Calculated properties

Compound; Case; Method; Remark; Result
amorphous InGaZnO4 (a-InGaZnO4); "O atom (bonded to 2 In, 1 Ga and 1 Zn; 3.47 Å from the defect) at interstitial H (charge +1; as a hydroxyl; nearest metals Ga at 2.3 Å, In at 2.7 Å, In at 2.8 Å, Ga at 2.8 Å and In at 3.0 Å)"; LAK on r2SCAN geometries; "such values missed their lab check; a learned potential made the glass"; quadrupole coupling C_Q of ¹⁷O -1.73 MHz
amorphous multicomponent oxide with In, Ga and Zn cations in a mole ratio of 2:1:1; "O atom (bonded to 1 Ga and 3 Zn; 3.37 Å from the defect) at interstitial H (charge +1; as a hydroxyl; nearest metals Ga at 2.3 Å, In at 2.4 Å, Ga at 2.5 Å, Ga at 2.8 Å and In at 3.0 Å)"; HSE06 on r2SCAN geometries; "such values missed their lab check; a learned potential made the glass"; quadrupole coupling C_Q of ¹⁷O -2.87 MHz
a-In-Zn-O (cation ratio In:Zn = 1:5); "O atom (bonded to 3 Zn; to 4 Zn without the defect; 3.37 Å from the defect) at an O vacancy holding one H (charge -1; as H on metal; the missing O was bonded to 4 Zn; nearest metals Zn at 1.8 Å, Zn at 1.9 Å, Zn at 2.4 Å, Zn at 2.6 Å and Zn at 3.2 Å)"; LAK on r2SCAN geometries; "such values missed their lab check; a learned potential made the glass; it may ionize in a larger cell; metals trap two of the electrons, and in HSE06 such forms are almost never as stable as charge +1; the sign means little, as η is near 1"; quadrupole coupling C_Q of ¹⁷O -2.74 MHz
amorphous multicomponent oxide with In, Ga and Zn cations in a mole ratio of 4:2:3; "O atom (bonded to 2 In, 1 Ga and 1 Zn; 3.61 Å from the defect) at an O vacancy (charge +2; the missing O was bonded to 1 In, 1 Ga and 2 Zn; nearest metals Zn at 2.3 Å, Zn at 2.3 Å, Ga at 2.9 Å, Ga at 3.2 Å and In at 3.7 Å)"; r2SCAN meta-GGA; "such values missed their lab check; a learned potential made the glass; includes a lasting rearrangement of the glass"; "quadrupole coupling C_Q of ¹⁷O 3.08 MHz; field-gradient asymmetry η 0.80"